First-principles data

orthorhombic Pca2₁ Hf0.5Zr0.5O2, unstressed, one Hf16Zr16O64 special quasi-random structure, single-domain, long axis labelled 1, positive 3 along the polarization relative to the fluorite parent phase | HSE06 (remark: not checked against measurements) | stiffness coefficient C44 95 GPa | stiffness coefficient C55 88 GPa | stiffness coefficient C66 130 GPa
4H-carborundum (P63mc, hexagonal), hydrogen interstitial defect, 4H structure, net charge +1 | r2SCAN | mean Bader charge per atom for 2 Si atoms lying 2.8 Å from the defect center 2.72 e | Bader charge on a single C atom at 2.8 Å from the defect centre -2.73 e | Bader charge on a single C atom at 2.9 Å from the defect centre -2.73 e | Bader charge on a single Si atom at 3.0 Å from the defect centre 2.74 e | mean Bader charge per atom for 2 C atoms lying 3.1 Å from the defect center -2.73 e | Bader charge on a single C atom at 3.3 Å from the defect centre -2.73 e
N on O's site in amorphous InGaZnO4 of low density (5.53 g/cm³), Fermi level at the conduction band minimum, against ½N2 and ½O2 | DD-PBE0 (remark: a learned potential made the glass; not checked against measurements, and a related check on crystals missed) | formation energy spread (1σ) over sites at charge +1 0.52 eV | formation energy spread (1σ) over sites at charge -1 0.19 eV
α-cristobalite SiO2(101) with 4.9 single Si-OH groups per nm², reaction O-H* + PO(OMe)3 → O-PO(OMe)2* + MeOH (first ligand exchange), 1.63 nm² supercell | rev-vdW-DF2//r²SCAN+rVV10 (remark: r2SCAN+rVV10 missed its lab check on barriers) | activation energy from the adsorbed state 1.82 eV | apparent barrier referenced to separated reactants 0.75 eV | E_a,rev (from adsorbed products) 1.67 eV
gaseous ZrF3(NHMe2), name: (dimethylamine)trifluorozirconium | ωB97M-V//ωB97X-D3(BJ) (remark: not checked against measurements) | adiabatic ionisation energy 5.65 eV
a-Si3N4 surface bearing 4.3 NH2 groups and 4.3 NH groups per nm², reaction N-[C3H7Cl2Si]* + MoCl5 → N-MoCl4* + [C3H7Cl2Si]Cl at a full inhibitor layer of trichloro(propyl)silane (bound by Si(nPr)Cl3 + H* → SiC3H7Cl2* + HCl; 2.6 per nm²), less one molecule per cell,, surface cell area 1.16 nm² | optB88-vdW//r²SCAN+rVV10 (remark: not checked against measurements; its edge-sharing tetrahedra may be unusually reactive; one patch of a glass that a learned potential made; the separated products may be too high; the slab has a lower form) | reaction energy between isolated reactants and isolated products -1.43 eV
CH2NH adsorbed on the Ru(0001) surface | RPBE//rev-vdW-DF2 (remark: the same calculation in rev-vdW-DF2 missed its lab check on binding energies) | adsorption free energy in the harmonic approximation at 200 °C and 10 Pa 0.28 eV | adsorption free energy in the harmonic approximation at 300 °C and 10 Pa 0.55 eV | adsorption free energy in the harmonic approximation at 400 °C and 10 Pa 0.81 eV
3-layer stack of WSi2N4 in AbBcBbA CaAbAaC AbBcBbA stacking, stacking notation starts at the bottom, capitals mark anions | r²SCAN+rVV10 (remark: not checked against measurements) | interlayer binding energy per unit area per interface 27.52 meV Å⁻² | Δφ (electrostatic potential in vacuum, above minus below) 0.0 mV | 2D sheet polarization normal to the plane (positive toward the top) 0.000 pC/m